Calculated properties

crystal	symmetry	system	method	remark	result
SrNi2Sb2	P4/nmm	neutral Sr vacancy, 30-atom cell, from the pure elements	PET-OMat-S (machine-learned potential)	-	formation energy 3.2 eV
CuInSbS4	Imma	-	DFT (PBEsol)	-	volume 21 Å³ per atom
PdTi$_{2}$Ge$_{2}$ (100) surface	P4/mbm, no. 127	12.8 Å film	r2SCAN meta-GGA	-	mean distance to the nearest neighbour 2.535 Å; distance between the film's outermost nuclei 11.76 Å; shortest distance between two atoms 2.446 Å
V$_{4}$Cr$_{2}$Mn$_{3}$ (0001) surface	P-3m1, no. 164	14.9 Å film	r2SCAN meta-GGA	-	density of states within about 0.2 eV of the Fermi level 0.773 states/eV per atom
As$_{2}$SSe$_{2}$	R-3m, no. 166	2D sheet, 1 layer	PBEsol+D3(BJ)	-	ionization energy 5.3 eV
Sr2Cu4AlGe3	C222	Li substituting for Cu (site 3 of 3), 1 in 12	DFT (PBEsol)	-	substitution energy 0.3 eV
LaNiGa$_{3}$	I-4m2, no. 119	-	TM	doubtful: it includes the strain energy of another functional's geometry	formation energy -0.6 eV per atom
Pd$_{6}$SnSb$_{2}$ (10-10) surface	P-62m, no. 189	12.9 Å film	r2SCAN+SOC	-	density of states within about 0.2 eV of the Fermi level 0.367 states/eV per atom
Cd$_{5}$ZnS$_{4}$Te$_{2}$	P3m1, no. 156	-	r2SCAN meta-GGA	-	lattice constant a 4.256 Å; lattice constant c 20.98 Å
La4In3	R-3	(10-10) surface, 8.4 Å film	HSE06 hybrid DFT	-	density of states within about 0.2 eV of the Fermi level 0.672 states/eV per atom
BaHfSe$_{3}$ (001) surface	Cmcm, no. 63	13.0 Å film	BEEF-vdW	-	ionization energy 4.8 eV
2H-GaP	-	Ni-for-Ga substitution (Ni$_\text{Ga}$), 1 in 18	DFT-LDA	doubtful: the moment doesn't fit the electron count, so bands are partly filled on this k-mesh	net spin moment of the cell 0.886 μB; largest spin moment on one atom 0.376 μB
Sn$_{2}$Ge$_{8}$Se$_{3}$S$_{3}$Te$_{4}$	Amm2, no. 38	-	r2SCANh	doubtful	calculated band gap 0.6 eV
Mg$_{3}$RhCu$_{2}$	P-3m1, no. 164	neutral O at an interstitial site (O$_\text{i}$), 36-atom cell, from the pure elements	HSE06 hybrid DFT	doubtful: it includes the strain energy of another functional's geometry	formation energy -2.8 eV
HfZr2CN2	I4/mmm	Si substituting for C, 1 in 5	LAK	doubtful: it includes the strain energy of another functional's geometry	substitution energy 3.9 eV
YNi2CuGa4	R-3m	(11-20) surface, 4.1 Å film	vdW-DF2	doubtful: it includes the strain energy of another functional's geometry	surface energy 0.7 J/m²